DFT results

CsPbRhCl6 (space group P312) | r2SCAN+rVV10 | in-plane (ab) electron effective mass 6.1 m0 | me* along c 5.2 m0
LuTc4Ge2 (space group Cmmm) | DFT-r2SCAN | average Bader volume of Lu 15.6 Å³ | average Bader volume of Tc 15.8 Å³ | average Bader volume of Ge 19.3 Å³
ScRhPdSn (space group F-43m) | DFT-r2SCAN | mean atoms-in-molecules (AIM) charge on Sc 1.61 e | mean atoms-in-molecules (AIM) charge on Rh -1.07 e | mean atoms-in-molecules (AIM) charge on Pd -0.84 e | mean atoms-in-molecules (AIM) charge on Sn 0.30 e
Na2EuInSb2 (space group Pmc21) | r2SCAN+rVV10 | largest spin magnetic moment in an atom-centered sphere 6.88 μB | mean spin splitting ⟨ΔEs⟩ of the filled bands (topmost 1 eV) 0.003 eV | average spin splitting in the lowest 1 eV of unoccupied states 0.020 eV | energy of the lowest competing magnetic order relative to the lowest altermagnetic order -0.9 meV per magnetic atom